Computed values

Ga₅P₃Se₃ in Pmm2, selenium self-interstitial, in the growth that favours it most
functional: r2SCAN with HSE06 band edges
remark: further charges may be stable
defect formation energy at the valence band maximum (q = 0): 2.08 eV
defect formation energy at the valence band maximum (q = -1): 4.18 eV
defect formation energy at the valence band maximum (q = -2): 6.24 eV

MgSrAsF(102) slab in P4/nmm, MgF termination above As
functional: r²SCAN
calculated surface band gap: 1.56 eV